{"formula": "TiNbFe2", "sg": "P4/mmm", "xc": "r2SCAN", "N(E_F) [per eV per atom]": 0.82}
{"formula": "Ba2LaPaO6", "sg": "P21/c", "xc": "r2SCAN", "energy separation ΔE to the next valence band [eV]": 0.00}